First-principles data

Crystal	Case	Functional	Remark	Initial-state adsorption energy ΔE_ads (negative if energetically favourable) [eV]	Reaction energy from separated reactants to separated products at the most favorable site found [eV]
hydroxylated α-cristobalite SiO2(101) (single silanols, 4.9 OH/nm²)	reaction O-Zr(NMe2)3* + N2H4 → O-Zr(NMe2)2(NHNH2)* + HNMe2 (co-reactant's ligand exchange; following O-H* + Zr(NMe2)4 → O-Zr(NMe2)3* + HNMe2; the grafted Zr is bonded to one O and one OH of the surface), lateral cell size 1.63 nm²	r2SCAN+rVV10	not checked against measurements; the starting surface has a lower form	-0.98	-0.45